First-principles data

GaN(10-10) with OH singly capping each uppermost Ga and H singly capping each uppermost N, 4.1 OH per nm² of which are substituted by F, removal of one surface atom as GaF3(g), 0.99 nm² surface cell / RPBE//r2SCAN+rVV10 (remark: not checked against measurements; an upper bound) / ΔE_removal at the most favorable site found, with any ligands drawn from the surface 5.10 eV
zircon-type HfSiO4, V(O)-Ti(Hf), charge -2, spin 1, about Cs symmetry, nucleus: Ti with 6 O at 2.21 to 2.55 Å, part of the defect and with the most spin / HSE06 (remark: transition-metal guests' couplings missed their lab check; much of the isotropic part may be the PAW potential's error; the orbital term is left out, and may be large) / ⁴⁷Ti hyperfine matrix eigenvalue with the smallest absolute value 25.0 MHz / principal titanium-47 hyperfine parameter of intermediate magnitude 41.0 MHz / principal value of A(⁴⁷Ti) with the largest magnitude 44.6 MHz / core-polarization contribution to the ⁴⁷Ti isotropic hyperfine coupling 48.7 MHz
elementary step HCHO* ⟶ CH2* + O* on a Ru(0001) surface precovered with 2,4-dimethylpentadienyl (C7H11) at 1.3 nm⁻², 1.59 nm² cell, dmpd: 2,4-dimethylpentadienyl / optB88-vdW//rev-vdW-DF2 (remark: the same calculation in rev-vdW-DF2 missed its lab check on clean surfaces' barriers; the clean surface's cell may differ in width) / transition-state destabilization relative to the clean surface, both energies referenced to the gas (positive = less stable) 0.14 eV
hexagonal La2O3, lanthanum-vacancy-assisted migration of lanthanum-site scandium, path: the lowest for long-range travel within one plane, charge -3 / DD-r2SCAN (remark: not checked against measurements) / migration barrier 1.86 eV
H-substituted cubic SrTiO3 (Pm-3m) ([H] = 2.1×10²¹ cm⁻³, 4.17% of O sites), neutral dopants arranged periodically, fixed undoped r2SCAN cell, without spin-orbit interaction / LAK on r2SCAN geometries (remark: not checked against measurements) / Ω_cell × rms electron–dopant matrix element Mkk′ for k and k′ 0.80 Å⁻¹ apart at 0.09 eV from the band edge 4 eV Å³
the reaction Ni(dmap)2* → Ni(dmap)* + dmap* on Al/Ni-terminated NiAl(110) precovered with 12.2 Al per nm², 1.64 nm² cell, dmap: 1-dimethylamino-2-propoxide / optB88-vdW//rev-vdW-DF2 (remark: the same calculation in rev-vdW-DF2 missed its lab check on clean surfaces' barriers; the saddle is mainly another motion than the bond's breaking; DFT didn't follow the whole path; further bonds break past the saddle) / forward activation barrier from the adsorbed reactant 0.11 eV / apparent activation barrier, referenced to the gas-phase reactant -2.45 eV
a-HfO2 (6.7 OH/nm²), surface O atom (bonded to 3 Hf; 3.9 Å below the adsorbate-free surface's top heavy atom) beside reacted SiMe2Cl2 (split into C2H6ClSi (on O) and Cl (on Hf)), areal coverage of 0.84 per square nanometer / r2SCAN on r2SCAN+rVV10 geometries (remark: one small patch, and a learned potential made the glass; other products may be lower) / ground-state partial charge on O from Bader analysis -1.27 e / net Bader charge of the core-ionized oxygen atom, core-hole charge included -0.78 e
bare (0001) surface of α-Al2O3, C atom (in C5HF6O2; bonded to 3 F and C; one of 2 alike) of reacted hexafluoroacetylacetone (enol) (split into C5HF6O2 (on Al) and H (on O)), areal coverage of 0.73 per square nanometer / r2SCAN ΔSCF on r2SCAN+rVV10 geometries (remark: not checked against measurements; other products may be lower) / initial-state part of the C 1s shift (relative to C bonded to 3 F and C in gaseous Hhfac, a mean over 2 such atoms) 0.03 eV
loss of one Cl atom from adsorbed Al(CH3)Cl to the Ni(111) surface, leaving Al(CH3)* and Cl* / harmonic transition-state theory on optB88-vdW//rev-vdW-DF2 (remark: the same calculation in rev-vdW-DF2 missed its lab check on barriers; the saddle is mainly another motion than the bond's breaking) / 200 °C forward rate constant, log10(k/s⁻¹) 11.3 / 300 °C forward rate constant, log10(k/s⁻¹) 11.5 / 400 °C forward rate constant, log10(k/s⁻¹) 11.6 / log10 of the site-normalized backward rate constant in s⁻¹ at unit coverages, 300 °C 10.5
alpha-quartz SiO2, Sn(Si)-S(O), total magnetic moment 1 μB for q = +3 and 0 μB for q = +2, metastable configuration at q = +3 / r2SCAN (remark: it has rearranged away from the named sites; one charge is never the lowest (negative U); an unsure charge correction; one charge would lose its carrier to a band) / total mass-weighted distortion ΔQ (+3/+2) 3.80 amu^½ Å / largest atom displacement on changing charge state, +3/+2 0.32 angstrom
aqueous cleavage of the In-O bond of [In(OH)3-OSi(OH)3]⁻ (a cluster model of a silicate of In) by H2O2 (keeping its O-O bond), 3 extra explicit H2O, [etchant] = 1 M, incoming ligand coordinates to the metal first / PBE0-D3(BJ)/SMD//B3LYP-D4 (remark: this method missed its lab check; includes the metal's uptake of water; the metal may hold too few waters; forms with a further bridge, which can be much lower, were left out) / Gibbs free energy of the reactant complex relative to the separated reactants at 25 °C -5.7 kJ mol⁻¹ / Gibbs energy of activation Δ‡G for TS1 measured from the isolated reactants (formation of the In-O bond, 25 °C) -0.2 kJ mol⁻¹ / G(first intermediate) − G(separated reactants) at 25 °C (intermediate with the bond intact and a new non-water group on the metal) -1.3 kJ mol⁻¹ / ΔG(TS2, 2 H transfers) vs. separated reactants at 25 °C 14.1 kJ mol⁻¹ / ΔG of the second intermediate vs. separated reactants (bond intact, new ligand other than H2O on the metal, 25 °C) 16.4 kJ mol⁻¹
the aqueous cleavage of the Si-O bond of Si(CH3)(OH)2-OSiH3 (a cluster model of a low-k organosilicate) by HF, 1 further explicit water, etchant at 1 mol/L, associative path / DLPNO-CCSD(T)/CBS//B3LYP-D4 plus ωB97M-V/SMD solvation (remark: this method missed its lab check) / Gibbs free energy of the reactant complex relative to the separated reactants at 25 °C 23.7 kJ mol⁻¹ / ΔG‡(TS1) relative to separated reactants (Si–F formation + 2 H transfers, 25 °C) 94.9 kJ mol⁻¹ / ΔG(separated reactants → intermediate adduct) at 25 °C 61.3 kJ mol⁻¹ / Gibbs free energy of TS2 (Si–O bond cleavage with 2 H transfers) relative to the separated reactants at 25 °C 86.9 kJ mol⁻¹ / Gibbs free energy of the product complex relative to the separated reactants at 25 °C 5.0 kJ mol⁻¹
(CH3)2NNH2* dissociating to N(CH3)2* + NH2* on Ir(111) carrying 1.9 preadsorbed (Cp) per square nanometre, surface cell area 1.61 nm² / harmonic transition-state theory on r2SCAN+rVV10//rev-vdW-DF2 (remark: the same calculation in rev-vdW-DF2 missed its lab check on clean surfaces' barriers; the layer has a lower arrangement that the search missed; any barrier to entering the layer is left out; may be too fast, as any rise to the separated fragments isn't counted) / log10(sr) at 300 °C, with sr the reactive sticking coefficient without blocking by the layer 0.0
amorphous InGaZnO4 (cooled at 3 K/ps), Ga atom (with a share of the trapped electrons; neighbours O at 1.86, 1.91 and 1.95 Å; nearest metal Ga at 2.35 Å; 1.95 Å from the defect) at an O vacancy holding one H (charge -1; as H on metal; the missing O was bonded to 3 Ga; nearest metals Ga at 1.7 Å, Ga at 2.0 Å, Ga at 2.2 Å, Ga at 3.0 Å and Zn at 3.3 Å) / r2SCAN ΔSCF (remark: not checked against measurements; a learned potential made the glass; metals trap two of the electrons, and in HSE06 such forms are almost never as stable as charge +1; without the cell's charged background, about 0.2 eV higher per unit of positive charge) / XPS chemical shift ΔEb of the Ga 2p level relative to its mean in the defect-free film -0.15 eV
WCl5 adsorbed on fluorinated wurtzite ZnO(10-10), with 11.9 F per nm², coverage 0.75 per nm², reacted: split into WOCl4 (with O from the surface, on Zn) and Cl (on Zn), 1 W-Cl bond opened / HSE06-D3//r2SCAN+rVV10 (remark: not checked against measurements; the surface is metastable, as it has a lower form; other products may be lower) / E_ads for reactive adsorption from the gas phase (negative if exothermic) -2.30 eV
Al-doped tetragonal ZrO2 (P42/nmc, 12.5% cation substitution, 3.12% of O sites vacant for charge compensation) with dopants sequentially filling adjacent cation planes perpendicular to the b axis of the polar phase, Zr28Al4O62 cell at its equilibrium lattice parameters / HSE06 on r2SCAN+rVV10 geometries (remark: not checked against measurements; the polar phase is strongly distorted) / highest occupied level relative to that of the polar Pca2_1 phase, aligned at the anions -0.04 eV / conduction band minimum relative to that of the polar Pca21 phase (aligned at the anions) 0.21 eV
vacancy-compensated N-doped HfO2 in the antipolar Pbca phase (anion sites 3.12% N, O sites 1.56% vacant), lattice-matched to the (001) plane of the polar phase at -2% biaxial strain, in its own lowest-energy orientation, Hf32O61N2 supercell / HSE06 on r2SCAN+rVV10 geometries (remark: not checked against measurements) / highest occupied state relative to that of the polar Pca2_1 film (anion alignment) 0.08 eV / conduction-band offset relative to the polar Pca21 film (anion-aligned) -0.06 eV
reaction of the F⁻ anion with Zr(OH)3–OZr(OH)3 (model compound for ZrO2) that cleaves the Zr–O linkage in water, 3 extra explicit H2O, [etchant] = 1 M, incoming ligand coordinates to the metal first / ωB97M-V/C-PCM//B3LYP-D4 (remark: this method missed its lab check; includes the metal's uptake of water; the metal may hold too few waters; forms with a further bridge, which can be much lower, were left out) / Gibbs free energy of the reactant complex relative to the separated reactants at 25 °C -83.2 kJ mol⁻¹ / Gibbs energy of activation Δ‡G for TS1 measured from the isolated reactants (formation of the Zr-F bond, 25 °C) -74.5 kJ mol⁻¹ / ΔG of the intermediate vs. separated reactants (bond intact, new ligand other than H2O on the metal, 25 °C) -166.6 kJ mol⁻¹ / G(TS2) − G(separated reactants) for the Zr–O bond-breaking step at 25 °C -103.5 kJ mol⁻¹
borophosphosilicate glass (BPSG) with 3 B and 2 P atoms per 14 Si atoms (Si28B6P4O75 cell), reaction P-O + H2S → P-SH + H-O of one molecule with one P-O bond, activated complex at one representative 1.57 Å bond, target P linked to 4 O, leaving-group O linked to 1 P and 1 Si at 123° to that bond / r2SCAN+rVV10 (remark: the glass is a bond-switching model) / Bader charge on the attacked P atom 3.32 e / Bader charge on the leaving O atom -1.46 e / Bader charge of the sulfur from the molecule -0.14 e / atoms-in-molecules (AIM) net charge of the transferred hydrogen 0.40 e
4H-SiC, Os(Si) defect, 4H polytype, charge +2, spin 1, on the quasi-cubic site of Si, about C3v symmetry, nucleus: Si with 4 C at 1.87 to 1.94 Å, 3.16 Å from the atom with the most spin, mean of 9 alike / HSE06 / net spin within the atom's Voronoi cell 0.026 electrons / s contribution to the site's PAW-sphere spin magnetisation 0.004 electrons / site-projected net spin of p character (PAW sphere) 0.015 electrons / d-orbital spin population in the atom's PAW sphere 0.002 electrons
amorphous In-Zn oxide (In:Zn = 5:1), O atom (bonded to 4 In; 3.45 Å from the defect) at interstitial H (charge -1; as a hydroxyl; nearest metals Zn at 2.5 Å, In at 2.6 Å, In at 2.6 Å, In at 2.7 Å and In at 3.1 Å) / HSE06 on r2SCAN geometries (remark: such values missed their lab check; a learned potential made the glass; it may ionize in a larger cell; metals trap two of the electrons, and in HSE06 such forms are almost never as stable as charge +1; includes a lasting rearrangement of the glass) / nuclear quadrupole coupling constant C_Q of ¹⁷O 2.44 MHz
Al2O3/GaN(0001) stack, Al atom (bonded to 4 O at 1.76 to 1.86 Å; 2.1 Å from the defect's centre; 2.2 Å into the amorphous Al2O3 from the interface at the Ga face (0001) of GaN) at an O vacancy with added 2 H (charge +2; 0.9 Å into the amorphous Al2O3 from the interface at the Ga face (0001) of GaN) in a stack / r2SCAN ΔSCF on HSE06 geometries (remark: atoms' shifts narrowly missed their lab check; one small model of the interface; the glass has partly ordered; the frozen core made Al's shifts 12% off in test molecules) / aluminum 2p binding energy minus its average over the interior of the amorphous Al2O3 lacking the defect 1.16 eV
Si-O bond breaking by H2O in the water-solvated Si(OH)2F-OSiH3 cluster model of SiO2, without additional explicit water molecules, etchant 1 mol L⁻¹, associative route other than the lowest path found / PBE0-D3(BJ)/SMD//B3LYP-D4 (remark: this method missed its lab check) / largest free energy barrier at 25 °C measured from the reactants or any preceding minimum 124.2 kJ mol⁻¹
a shorted capacitor of polar (Pca21) Hf0.5Zr0.5O2 (001) between Si-ended CoSi2(001) electrodes, 8 cation planes thick, ordered alloy, fluorite-type CoSi2 strained to fit the film, abrupt single-domain model, polarization counted from cubic fluorite, with 1/2 O removed and 1/2 N added for each outermost cation at its top interface, polarized toward the top interface / r2SCAN+rVV10 (remark: not checked against measurements; the electrode is strained by up to 5.1%; includes any change in the interface's reconstruction) / energy change from the stoichiometric interface (relative to O2 and N2 at 0 K, uncorrected) 3.32 eV per O replaced
gaseous NbPhCl4, name: tetrachloro(phenyl)niobium / ωB97X-D3(BJ) / widest angle at niobium between two Nb–Cl bonds 169 deg
gaseous ZnCl(iPr-amd), name: chloro(N,N'-diisopropylacetamidinato)zinc / binary-encounter-Bethe (BEB) theory on G0W0 levels//ωB97X-D3(BJ) (remark: not checked against measurements) / Maxwellian electron-impact ionization rate coefficient at Te = 2 eV 7.9e-16 m³/s / Maxwellian electron-impact ionization rate coefficient at Te = 3 eV 6.2e-15 m³/s / Maxwellian electron-impact ionization rate coefficient at Te = 5 eV 4.1e-14 m³/s / Maxwellian electron-impact ionization rate coefficient at Te = 10 eV 2.2e-13 m³/s
clean Ge(100)-p(2×2) with buckled dimers, C atom (bonded to 3 H and C; one of 3 alike) of intact adsorbed dicobalt hexacarbonyl tert-butylacetylene, areal coverage of 0.78 per square nanometer / PBEsol ΔSCF on r2SCAN+rVV10 geometries (remark: not checked against measurements; partly dissociated, with a bond stretched by over 18%) / core-level C 1s binding-energy shift (relative to C bonded to 3 H and C in gaseous CCTBA) -1.70 eV
amorphous Al2O3 on amorphous SiO2, O atom (bonded to 3 Al at 1.73 to 1.88 Å; 3.7 Å from the defect's centre; 5.4 Å into the amorphous Al2O3 from the other interface) at an O vacancy (charge 0; 4.4 Å into the amorphous Al2O3 from the interface) in a stack / HSE06 ΔSCF (remark: atoms' shifts narrowly missed their lab check; one small model of the interface; includes a wider rearrangement of the stack; atoms move off their sites) / oxygen 1s binding energy minus its average over the interior of the amorphous Al2O3 lacking the defect -0.39 eV
reaction AlCl* → Al* + Cl* on Al/Rh-terminated RhAl(110) precovered with 5.9 Cl per nm², surface cell area 1.01 nm² / harmonic transition-state theory on r2SCAN+rVV10//rev-vdW-DF2 (remark: the same calculation in rev-vdW-DF2 missed its lab check on clean surfaces' barriers; any barrier to entering the layer is left out; only an estimate, as no saddle converged) / log10(sr) at 300 °C, with sr the reactive sticking coefficient without blocking by the layer 0.0
NiSi(010) (clean surface, Pnma indexing, b = shortest axis), surface Si atom (bonded to 4 Ni and Si, and to F of the adsorbate; 0.1 Å above the adsorbate-free surface's top heavy atom; one of 2 alike) beside reacted TaF5 (split into F4Ta (on Si) and F (on Si)), areal coverage of 0.89 per square nanometer / r2SCAN ΔSCF on r2SCAN+rVV10 geometries (remark: its lab check passed, but had no case like this; the thin slab distorts; the surface is metastable, as it has a lower form; other products may be lower) / BE(Si 2p3/2) relative to the Fermi edge with single-line experimental calibration 100.09 eV / EB(Si 2p3/2) − EB(substrate Si 2p3/2) 0.52 eV / Si 2p3/2 core-level shift excluding final-state screening, relative to the same line of the substrate 0.23 eV / Si 2p3/2 final-state shift vs. the substrate line 0.29 eV
rhombohedral perovskite LaAlO$_{3}$, Bi incorporated on the Al sublattice, most stable geometry for each charge state / HSE06 (remark: rough, as the host's stress is far from linear; not checked against measurements) / P_min (q = 0), lowest principal value of the elastic dipole tensor Pij (P > 0 for expansion) 27.1 eV / middle principal value of the elastic dipole tensor Pij at q = 0 (positive = expands the crystal) 44.3 eV / largest eigenvalue of the defect force-dipole tensor at charge 0 (positive when the defect expands the lattice) 44.3 eV
non-crystalline In-Zn oxide of metal composition In:Zn = 2:1, O atom (neighbours In at 2.08 Å (which has 5 O), In at 2.18 Å (5 O), In at 2.24 Å (6 O), In at 2.53 Å (6 O); 1.98 Å from the defect) at an O vacancy (charge +2; the missing O was bonded to 3 In; nearest metals In at 2.0 Å, In at 2.0 Å, In at 2.2 Å, In at 3.4 Å and In at 3.4 Å), 1 eV line broadening, absolute energy scale set by the measured peak of ZnO / LAK with a full core hole on r2SCAN geometries (remark: not checked against measurements; a learned potential made the glass) / X-ray absorption cross-section σ at O K-edge peak 1 of 4 1.06 Mb / O K-edge XANES peak height (absolute cross section, 2nd of 4 peaks) 0.83 Mb / O K-edge XAS peak height (absolute cross section, 3rd of 4 peaks) 0.46 Mb / maximum cross-section of the 4th of 4 peaks in the O K-edge absorption spectrum 0.41 Mb